First-principles data

When Na2LiFeF6 in P-3m1 is calculated with HSEsol, the calculated Eg is 4.84 eV.